First-principles data

Compound	Symmetry	System	Theory	Remark	Top optical phonon [cm⁻¹]
PN2Br5	P1	-	HSE06+D3(BJ)	without LO-TO splitting	2465
BaLaIr2Ge6	Amm2	using the BaSrIr2Ge6 cell parameters	r2SCAN	without LO-TO splitting	248
TaNbAs4	Cm	+1.5% strain applied along the [001] axis	MACE-MPA-0 (machine-learned potential)	without LO-TO splitting	258
V3Pd	Cmmm	-	PBEsol	without LO-TO splitting	276